When the (110) facet of orthorhombic Ag3Pd5 (space group Fmmm) (9.1-Å-thick slab) is calculated with GGA-PBEsol, the surface energy is 1.39 J/m2.
We ran PET-MAD-S 1.6+D3(BJ) (machine-learned potential) on the (010) facet of monoclinic GaAuS2 (space group Cc) (12.6-Å-thick slab) and found that its surface energy is 0.50 J/m2.
When the (001) facet of monoclinic LiPoO2Br (space group P21/m) (14.3-Å-thick slab) is calculated with r2SCAN+D3(BJ)-ATM, the surface energy is 0.94 J/m2.
We ran r2SCAN+SOC on the (100) facet of tetragonal SnTe3 (space group P4/nmm) (8.8-Å-thick slab) (remark: doubtful: it includes the strain energy of another functional's geometry) and found that its surface energy is 0.18 J/m2.
When the (100) facet of tetragonal Au2Sc2Mg (space group P4/mbm) (15.3-Å-thick slab) is calculated with PET-OMat-S (machine-learned potential), the surface energy is 1.33 J/m2.
We ran r²SCAN on the (001) surface of Hf3Cr2N5 (space group I4/mmm) (10.9 Å film) and found that its surface energy is 1.13 J/m2.
We ran GGA-PBEsol on the (11-20) facet of hexagonal InKO2 (space group P63/mmc) (8.3-Å-thick slab) and found that its surface energy is 0.88 J/m2.
We ran MACE-MPA-0 (machine-learned potential) on the (100) facet of tetragonal NiYP2 (space group I-4m2) (3.8-Å-thick slab) and found that its surface energy is 1.23 J/m2.
We ran r²SCAN on the (100) facet of tetragonal Ac2MgO4 (space group I4/mmm) (9.8-Å-thick slab) and found that its surface energy is 1.24 J/m2.
We ran GGA-PBEsol on the (11-20) surface of Mo3MnGa2C2 (space group P3m1) (4.5 Å film) and found that its surface energy is 2.54 J/m2.
When the (001) facet of alpha-gallium dibromide (space group Pnna) (5.0-Å-thick slab) is calculated with SOGGA (remark: doubtful: it includes the strain energy of another functional's geometry), the surface energy is 0.03 J/m2.
We ran HSE on the (11-20) surface of BaReF6 (space group R-3m) (3.7 Å film) and found that its surface energy is 0.21 J/m2.
When the (311) facet of cubic palladium (Pd) (space group Fm-3m) (5.8-Å-thick slab) is calculated with CHGNet 0.3.0 (machine-learned potential), the surface energy is 1.23 J/m2. Experimentally, Pd (fcc, Fm-3m) has a mean surface energy of 2.1 J/m².
When the (110) facet of monoclinic bismuth pyrotitanate (Bi2Ti2O7) (space group C2/m) (16.7-Å-thick slab) is calculated with r2SCAN+D3(BJ), the surface energy is 0.72 J/m2.
We ran DFT-LDA on the (11-20) surface of KNaTeBr6 (space group P312) (7.3 Å film) (remark: doubtful: it includes the strain energy of another functional's geometry) and found that its surface energy is 0.27 J/m2.
When the (101) facet of tetragonal ZnNb4Si (space group P4/mcc) (3.9-Å-thick slab) is calculated with HSE12 (remark: doubtful: it includes the strain energy of another functional's geometry), the surface energy is 2.29 J/m2.